First-principles data

Formula & Theory & Shortest C-Ru distance (adsorbate C, surface Ru) [Å] & Shortest H-Ru distance (adsorbate H, surface Ru) [Å] & Largest C-H bond length inside the adsorbate [Å] & C–C bond length in the adsorbate [Å] \\
\hline
C$_{2}$H$_{5}$ adsorbed on the Ru (10-15) facet & rev-vdW-DF2 & 2.16 & 1.89 & 1.19 & 1.50 \\